Calculations on H at an interstitial site neighboring a B-on-N antisite in h-boron nitride (space group P6$_3$/mmc) (at the measured lattice, charge 0, spin 1/2, about Cs symmetry) with DD-PBE0 on HSE06 geometries yield a summed spin population Σρ(B) of 0.74 electrons, a summed spin population Σρ(H) of 0.08 electrons and a summed spin population Σρ(N) of 0.18 electrons.